Simulation summary

## LiNbO3 (C2/c), (001) surface, 14.7 Å film
PBEsol results
average distance from each atom to its closest neighbor: 1.887 Å
slab thickness between the outermost nuclei: 16.08 Å
min. internuclear distance: 1.747 Å

## aluminum tantalate (AlTaO₄), (001)-oriented film, thickness of about 10 Å, with substitution of the outermost O by Se
PBEsol results
average distance from each atom to its closest neighbor: 1.980 Å
height difference Δz between the highest and lowest atoms: 10.71 Å
substituent–host NN distance in the slab: 2.466 Å

## bcc Fe (Im-3m), (001) surface, 9.9 Å film
PBE results
average distance from each atom to its closest neighbor: 2.449 Å
slab thickness between the outermost nuclei: 8.573 Å
min. internuclear distance: 2.438 Å

## bismuth antimonide (BiSb) (No. 11), (010)-oriented surface, 9.0 Å thick film
PBE results
average distance from each atom to its closest neighbor: 2.954 Å
slab thickness between the outermost nuclei: 6.753 Å
min. internuclear distance: 2.893 Å

## Cd3ZnSSe3 (Cm), (010) surface, 6.2 Å film
PBEsol results
average distance from each atom to its closest neighbor: 2.460 Å
slab thickness between the outermost nuclei: 4.703 Å
min. internuclear distance: 2.318 Å

## HfSnO₄ (No. 14), (001)-oriented surface, 10.7 Å thick film
r2SCAN results
average distance from each atom to its closest neighbor: 2.009 Å
slab thickness between the outermost nuclei: 9.546 Å
min. internuclear distance: 1.936 Å

## RuRh (C2/m), (001) surface, 13.8 Å film
PBE results
average distance from each atom to its closest neighbor: 2.637 Å
slab thickness between the outermost nuclei: 12.50 Å
min. internuclear distance: 2.589 Å

## Ru₃Rh (No. 59), (010)-oriented surface, 8.6 Å thick film
PBE results
average distance from each atom to its closest neighbor: 2.605 Å
slab thickness between the outermost nuclei: 6.453 Å
min. internuclear distance: 2.593 Å